DFT results

compound  symmetry  theory  remark  energy of mixing from Ba4P2O and Ba4P2S in the Cmce structure [meV/atom]
Ba8P4SO  C2/m  MACE-MPA-0 (machine-learned potential)  doubtful: the cell and its end members may not have kept one structure  15.58